Simulation summary

r2SCAN gives LuAu2Sn in Fm-3m a ΔEf of -0.63 eV per atom.

r2SCAN predicts that Cr2Ir3B4 in Cmmm has a cell volume per atom of 10.3 Å³/atom.

r2SCAN gives CrAl2 in I4/mmm a ΔEf of -0.13 eV per atom.

PBE predicts that ScTiSn in P63/mmc has a net magnetic moment μ of 0.00 μB/atom.